First-principles data

## SnIrMg (space group F-43m, no. 216)
r2SCAN results
shear modulus: 37.7 GPa
Young's modulus: 102 GPa
transverse contraction ratio: 0.35
crystal density: 9.18 g/cm³
modulus of hydrostatic compression: 115 GPa
universal anisotropy index A^U: 0.00

## C10H12N6O2 (space group P2_1/c, no. 14)
r2SCAN+rVV10 results
shear modulus: 5.7 GPa
Young's modulus: 15.3 GPa
transverse contraction ratio: 0.35
crystal density: 1.55 g/cm³
modulus of hydrostatic compression: 15.6 GPa
universal anisotropy index A^U: 4.7

## ordered Hg0.5Zn0.5S (space group Pna2_1, no. 33)
r2SCAN results
shear modulus: 23.6 GPa
Young's modulus: 63.4 GPa
transverse contraction ratio: 0.34
crystal density: 6.09 g/cm³
modulus of hydrostatic compression: 67.6 GPa
universal anisotropy index A^U: 0.25

## Pd5TaMg4 (space group P4/mmm, no. 123)
r2SCAN results
shear modulus: 55.0 GPa
Young's modulus: 143 GPa
transverse contraction ratio: 0.30
crystal density: 8.56 g/cm³
modulus of hydrostatic compression: 120 GPa
universal anisotropy index A^U: 0.75

## rhombohedral Al4C3 (space group R-3m, no. 166)
r2SCAN results
shear modulus: 124 GPa
Young's modulus: 300 GPa
transverse contraction ratio: 0.21
crystal density: 2.98 g/cm³
modulus of hydrostatic compression: 171 GPa
universal anisotropy index A^U: 0.20
measured: density = 2.99 g/cm³ (theoretical density), bulk modulus = 233 GPa

## Heusler SnAg2Li
r2SCAN results
shear modulus: 18.8 GPa
Young's modulus: 51.6 GPa
transverse contraction ratio: 0.38
crystal density: 7.82 g/cm³
modulus of hydrostatic compression: 69.2 GPa
universal anisotropy index A^U: 8.4

## LaB2O4F (space group Pbca, no. 61)
r2SCAN results
shear modulus: 35.7 GPa
Young's modulus: 94.0 GPa
transverse contraction ratio: 0.32
crystal density: 4.23 g/cm³
modulus of hydrostatic compression: 81.9 GPa
universal anisotropy index A^U: 2.2

## Co4HfSc3 (space group Pmmm, no. 47)
r2SCAN results
shear modulus: 72.3 GPa
Young's modulus: 179 GPa
transverse contraction ratio: 0.24
crystal density: 7.33 g/cm³
modulus of hydrostatic compression: 115 GPa
universal anisotropy index A^U: 0.03

## GaCuCa (space group Imm2, no. 44)
r2SCAN results
shear modulus: 32.8 GPa
Young's modulus: 83.7 GPa
transverse contraction ratio: 0.27
crystal density: 4.93 g/cm³
modulus of hydrostatic compression: 61.3 GPa
universal anisotropy index A^U: 0.36

## Bi3ZnZr5 (space group P6_3/mcm, no. 193)
r2SCAN results
shear modulus: 64.7 GPa
Young's modulus: 162 GPa
transverse contraction ratio: 0.25
crystal density: 9.58 g/cm³
modulus of hydrostatic compression: 109 GPa
universal anisotropy index A^U: 0.09

## Li3TaO4 (space group P2/c)
r2SCAN results
shear modulus: 64.0 GPa
Young's modulus: 158 GPa
transverse contraction ratio: 0.24
crystal density: 5.93 g/cm³
modulus of hydrostatic compression: 101 GPa
universal anisotropy index A^U: 1.2

## PtMg11La (space group C2/m, no. 12)
r2SCAN results
shear modulus: 27.8 GPa
Young's modulus: 69.7 GPa
transverse contraction ratio: 0.26
crystal density: 3.41 g/cm³
modulus of hydrostatic compression: 47.6 GPa
universal anisotropy index A^U: 0.58

## V5CaO7 (space group P2_1/c, no. 14)
r2SCAN+U results
shear modulus: 70.6 GPa
Young's modulus: 187 GPa
transverse contraction ratio: 0.33
crystal density: 4.99 g/cm³
modulus of hydrostatic compression: 179 GPa
universal anisotropy index A^U: 0.93

## fredrikssonite (Mg2MnO5B)
r2SCAN+U results
shear modulus: 71.7 GPa
Young's modulus: 188 GPa
transverse contraction ratio: 0.31
crystal density: 3.78 g/cm³
modulus of hydrostatic compression: 166 GPa
universal anisotropy index A^U: 2.3
measured: density = 3.84 g/cm³ (fredrikssonite, measured specific gravity, natural mineral)

## CaPO3 (space group P2_1/c, no. 14)
r2SCAN results
shear modulus: 20.8 GPa
Young's modulus: 51.9 GPa
transverse contraction ratio: 0.25
crystal density: 2.57 g/cm³
modulus of hydrostatic compression: 29.7 GPa
universal anisotropy index A^U: 2.9

## AlRu4Ge3 (space group P4/mmm, no. 123)
r2SCAN results
shear modulus: 65.3 GPa
Young's modulus: 179 GPa
transverse contraction ratio: 0.37
crystal density: 9.99 g/cm³
modulus of hydrostatic compression: 231 GPa
universal anisotropy index A^U: 3.9